rev-vdW-DF2 predicts that the band of the rock of SiH3 bonded to O (2 modes per cell) at the reacting site before the step O-H* + O-SiH3* → (O)2SiH2* + H2 (earlier: SiH3(NiPr2) binds at O-H and loses NiPr2 as HNiPr2) on amorphous SiO2 with 4.1 OH per nm² (1.5 nm² cell) (remark: such values missed their lab check in r2SCAN+rVV10; one small patch, and a learned potential made the glass; less sure, as it couples to atoms that were held) has an intensity-weighted average harmonic wavenumber of 714 cm^-1.
rev-vdW-DF2 gives the band of the bend of SiH bonded to two Si (the higher in wavenumber of 2 such; one mode per cell) at the reacting site after the step H* + H* → H2(g) (with both atoms from the first of two neighbouring top atoms that aren't dimerised (SiH-H and SiH-H); each site atom also has an outer H) on Si(001)-(2×1) surface covered with adsorbed hydrogen (2.4 nm² cell) (remark: the product may have lower forms) a harmonic vibrational wavenumber ν̃ of 628 cm^-1.